Task: estimate the r2SCAN+rVV10//rev-vdW-DF2 result for the reaction HI* → H* + I* on Ru(0001) precovered with 1.9 (Cp) per nm² (supercell area of 1.59 nm²) (remark: the same calculation in rev-vdW-DF2 missed its lab check on clean surfaces' barriers; the clean surface's value is doubtful; the clean surface's cell may differ in width).
Answer: E$_{TS}$(covered) − E$_{TS}$(clean), both relative to the gas phase 0.30 eV